{"compound": "ScInN₂", "space_group": "I4₁/amd", "system": "at a pressure of 2.5 GPa", "method": "r2SCAN", "calculated smallest direct gap [eV]": 2.241}